Simulation summary

Crystal; Symmetry; observed; Functional; Result
AlY₃; P6₃/mmc, No. 194; -; r²SCAN; "average Bader charge of Y 0.86 e; average Bader charge of Al -2.32 e"
RbKCuCl4; P21/m; -; r2SCAN+U+rVV10; "average Bader charge of Rb 0.87 e; average Bader charge of K 0.86 e; average Bader charge of Cu 0.96 e; average Bader charge of Cl -0.67 e"
Nb₂Ni₃Si; R3̄m, No. 166; -; r²SCAN; E_f -0.51 eV atom⁻¹
Ir₆MgSi₄; P6̄m2, No. 187; -; r²SCAN; resistivity–mean free path product along the worst axis 22.2 ×10⁻¹⁶ Ω m²
As₃Ba₈Br₄Rh; R3̄m, No. 166; -; r2SCAN+rVV10; "electron eff. mass (ab plane) 1.3 m_e; electron m* (∥ c) 1.0 m_e"
CGaTi₂V; P4/mmm, No. 123; -; r²SCAN; "ε2^inter(3 eV) 17; ε2^inter(5 eV) 11"
AuPdSb₄; P2₁/c, No. 14; -; r²SCAN; K0 87 GPa
AgZn2AlTe4; I-42m; -; r2SCAN+rVV10; "shear modulus 21.0 GPa; Young's modulus of elasticity 55.4 GPa; Poisson ratio 0.32; mass per unit volume 5.52 g cm⁻³; bulk modulus B 51.3 GPa; elastic anisotropy index Aᵁ 0.74"
Mg6FeVO8; Cmmm; -; r2SCAN+U; "shortest Fe–O bond length 2.12 Å; shortest Mg–O bond length 2.12 Å; shortest V–O bond length 2.12 Å"
Pt₃Rh₃Zr₂; Pmmm, No. 47; -; r²SCAN; computed bandgap 0.00 eV
CaCsH₄K; I4mm, No. 107; -; r2SCAN + spin-orbit coupling; "spin splitting of the valence band 52 meV; energy separation of the spin-split conduction bands 0.00 meV"
cesium permanganate (CsMnO₄); Pnma, No. 62; -; r²SCAN; "density of states effective mass for electrons 7.9 m_e; 300 K effective density of conduction-band states NC 5.6e+20 per cm³; spacing of the two lowest CBs 0.00 eV; effective hole mass 15 m_e; hole density-of-states effective mass 18 m_e; effective valence band density of states (300 K) 2e+21 per cm³"
Cs2Pd(CO3)2; C2/m; -; r²SCAN; atomic volume 17.7 Å³ per atom
K3CeCl6; R-3; -; r2SCAN+U; "density of states effective mass for electrons 25 m_e; 300 K effective density of conduction-band states NC 3.1e+21 per cm³; spacing of the two lowest conduction bands in the spin channel of the CBM 0.01 eV; ΔE from CBM to opposite-spin CBM 0.85 eV; hole density-of-states effective mass 23 m_e; effective valence band density of states (300 K) 2.7e+21 per cm³"
BaTiO3; P63/mmc; BaTiO3 (tetragonal, P4mm): smallest direct gap = 3.05 eV (single crystal, 298 K, from k^2 extrapolation, optical absorption edge); r²SCAN; computed direct band gap 2.25 eV
AgTiO(PO4); C2/c; -; r²SCAN; "number of electrons in occupied 4d states per Ag atom 9.9; mean energy of the filled silver 4d states measured from the valence band edge -1.19 eV; number of electrons in occupied 3d states per Ti atom 1.9; mean energy of the filled titanium 3d states measured from the valence band edge -4.46 eV; number of electrons in occupied 3p states per P atom 1.0; mean energy of the filled phosphorus 3p states measured from the valence band edge -6.54 eV"
SbO(AsO4); C2/c; -; r²SCAN; "density of states effective mass for electrons 0.44 m_e; 300 K effective density of conduction-band states NC 7.3e+18 per cm³; spacing of the two lowest CBs 2.36 eV; effective hole mass 4.5 m_e; hole density-of-states effective mass 6.2 m_e; effective valence band density of states (300 K) 3.9e+20 per cm³"
F₇HfNa₃; Cm, No. 8; -; r²SCAN; cohesive energy including spin-orbit coupling 4.93 eV atom⁻¹
CsPo₂Sc; P6₃/mmc, No. 194; -; r2SCAN+rVV10; "energy above the hull (EAH) 0.0 meV per atom; atomisation energy per atom 3.69 eV atom⁻¹; mass per unit volume 6.52 g cm⁻³; ΔEf with SOC -1.117 eV atom⁻¹"
Mn₄Sb₃Sn; P6̄m2, No. 187; -; r²SCAN; "absolute local spin moment on Sn including SOC 0.21 Bohr magnetons; absolute local spin moment on Sb including SOC 0.16 Bohr magnetons; net spin magnetic moment including spin–orbit interaction 14.63 μB per formula unit"
Cl₈SnTl₆; R3̄, No. 148; -; HSE06; "computed direct band gap 3.61 eV; computed E_gap with SO coupling 3.31 eV; computed lowest direct bandgap including spin-orbit interaction 3.40 eV"
ZnMn2Se4; Fd-3m; -; r²SCAN; "λ at the reflectance dip 700 nm; reflectance at the local minimum of the reflection spectrum 19 %"
C₁₀H₁₂CdN₄O₄; P1̄, No. 2; -; r2SCAN+rVV10; E_f -0.34 eV atom⁻¹
MnSeO₄·H₂O; C2/c, No. 15; -; r2SCAN+U; K0 42 GPa
BiO₈Pt₃; P6₃mc, No. 186; -; r²SCAN; "average Bader charge of Bi 2.13 e; average Bader charge of Pt 1.63 e; average Bader charge of O -0.88 e"
Ba₄Mn₃O₁₂Zr; R3̄m, No. 166; -; r2SCAN+U; energy separation to the next valence band of the same spin 0.02 eV
IrNi₂Pt₅; Pbam, No. 55; -; r²SCAN; net magnetic moment μ 0.00 μB/atom
InPd₂SbZr₂; I4̄2d, No. 122; -; r2SCAN shifted to the HSE06 gap; "computed offset of the absorption onset above the band gap 0.17 eV; energy at which direct absorption first reaches 10 per micrometre 1.40 eV; α_dir(589 nm) 44 per μm; η_max of an ideal 0.5 μm thick solar cell (direct transitions only) 18.8 %"
BaGeIr; P2₁3, No. 198; -; r²SCAN; "Drude plasma energy ħΩ_p 2.86 eV; root mean square (RMS) electron velocity on the Fermi surface 3.18 ×10⁵ m/s; product of electrical resistivity ρ and carrier mean free path λ 22.1 ×10⁻¹⁶ Ω m²"
LaNi₄P₃; P4/mmm, No. 123; -; r²SCAN; "volume-normalised absorption cross-section of a small spherical particle in water over 400–700 nm 26 μm²/μm³; volume-normalised absorption cross-section of a small spherical particle in water over 700–1350 nm 6.0 μm²/μm³"
Ag₂F₂SSeSr₂; P4mm, No. 99; -; r²SCAN; hole effective mass in the ab plane 0.71 m_e
C₁₂H₁₇NO₆; P2₁, No. 4; -; r2SCAN+rVV10; E_f -0.45 eV atom⁻¹